r2SCAN+rVV10 predicts that a neutral B atom on Ge's site in clean germanium (001) 2×1 surface under an equibiaxial in-plane strain of −3.0% (slab model with a 1.20 nm² lateral cell) has an average B–host bond length in the topmost atomic layer of 2.07 angstrom, a mean distance from B in the second atomic layer to its bonded host neighbours of 2.11 angstrom, a mean length of the B atom's bonds to the host (in the third atomic layer (between the dimer rows)) of 2.12 Å, a mean length of the B atom's bonds to the host (in the third atomic layer (under a dimer row)) of 2.09 Å, a mean length of the B atom's bonds to the host (in the fourth atomic layer (between the dimer rows)) of 2.13 Å and a mean length of the B atom's bonds to the host (in the fourth atomic layer (under a dimer row)) of 2.09 Å.